Calculated properties

Within HSE06 + one-dimensional multiphonon theory, Mg on Si's site next to Si on N's site in beta-Si3N4 [P63/m] (on the N site with 3 Si neighbours at a mean 1.73 Å, net spin 0 μB at charge +1 and 1 μB at charge 0) (remark: other routes probably dominate; such values missed their lab check badly, and real capture can be far faster) is found to have a direct multiphonon capture cross-section at 300 K (electron capture at charge +1) of 7.8e-21 cm², a direct multiphonon capture cross-section at 150 K (electron capture at charge +1) of 3.9e-21 cm², a direct multiphonon capture cross-section at 450 K (electron capture at charge +1) of 2.4e-20 cm², a direct multiphonon capture coefficient at 300 K (electron capture at charge +1) of 1.1e-13 cm³/s, an activation energy of the capture cross-section near 300 K (electron capture at charge +1) of 0.05 eV and a direct multiphonon capture cross-section at 300 K (hole capture at charge 0) of 1.4e-24 cm².
Substitutional Tc on the Al site in alpha-aluminum(III) oxide (spin state with total moment 2 μB for defect charge +2 and 3 μB for defect charge +1) was studied in HSE06 + one-dimensional multiphonon theory (remark: such values missed their lab check badly, and real capture can be far faster), where its direct multiphonon capture cross-section at 300 K (hole capture at charge +1) equals 2.4e-18 cm², its direct multiphonon capture cross-section at 150 K (hole capture at charge +1) equals 3.3e-19 cm², its direct multiphonon capture cross-section at 450 K (hole capture at charge +1) equals 5.5e-18 cm², its direct multiphonon capture coefficient at 300 K (hole capture at charge +1) equals 1.9e-11 cm³/s and its activation energy of the capture cross-section near 300 K (hole capture at charge +1) equals 0.06 eV.